formula	symmetry	case	theory	remark	substitutional energy [eV]
YNbSi	P4/nmm, tetragonal	Nb-site Sc, 1 in 8	r2SCAN	-	0.08
Rh2PdSb	I4/mmm, tetragonal	Rh-site Ni, 1 in 16	r2SCAN+rVV10	-	0.24
NaInP	C2/m	Ge substituting for P, 1 in 12	BLYP+D3	doubtful: it includes the strain energy of another functional's geometry	1.16
Nb4ZnSnC2	P-6m2, hexagonal	Zn-site Cd, 1 in 4	TM	doubtful: it includes the strain energy of another functional's geometry	0.19